Within PBEsol ΔSCF on r2SCAN geometries, Sr(La)–Sr(La) in rhombohedral perovskite LaAlO3 (charge 0, atom: Sr with 12 O at 2.37 to 3.07 Å, part of the defect) (remark: such values missed their lab check, which had only other elements) is found to have a ΔEB(Sr 3d) relative to Sr_La (q = -1) of -0.13 eV.